Calculated properties

InAlSe2Te (Cm), free-standing 2D crystal, 2L | PBEsol+D3 (remark: doubtful) | electron work function: 5.2 eV
AuTl2(101) surface (I4/mcm), d_slab = 4.5 Å | GGA-PBE | electron work function: 3.6 eV